DFT results

When Al2CuTi (space group Pmn2_1) is calculated with DFT (PBEsol), the lattice parameter a is 4.113 angstrom, the lattice parameter b is 5.272 angstrom, the c-axis lattice parameter is 5.335 angstrom, the mass density is 4.747 g/cm3, the average nearest-neighbour interatomic distance is 2.584 angstrom and the shortest interatomic distance is 2.553 angstrom.

When oxygen-site fluorine (FO) (site 5 of 5) in In2GeSiO7 (space group Cm) (1 in 21) is calculated with DFT (PBEsol), the lattice parameter a is 6.674 angstrom, the lattice parameter b is 8.852 angstrom, the c-axis lattice parameter is 4.861 angstrom, the d_avg (doped site to nearest atom) is 1.683 angstrom and the relative change in volume per atom is 2.413 %.

When Bi2GaIn (space group P-4m2) is calculated with DFT (PBEsol), the lattice parameter a is 4.784 angstrom, the c-axis lattice parameter is 4.793 angstrom, the mass density is 9.122 g/cm3, the average nearest-neighbour interatomic distance is 3.063 angstrom and the shortest interatomic distance is 3.063 angstrom.

We ran DFT (r2SCAN) on Sn substituting for Zr (site 1 of 4) in Zr8N5 (space group P-4m2) (6.25% Sn) and found that its lattice parameter a is 4.572 angstrom, its c-axis lattice parameter is 9.411 angstrom, its mean dopant-site bond length (CN = 4) is 2.467 angstrom and its relative change in volume per atom is 1.042 %.